First-principles data

- SrPt12B6 in R-3m: r2SCAN Sr 4d partial density of states at the Fermi level per eV per Sr atom 0.11, Pt 5d partial density of states at the Fermi level per eV per Pt atom 0.29, B 2p partial density of states at the Fermi level per eV per B atom 0.19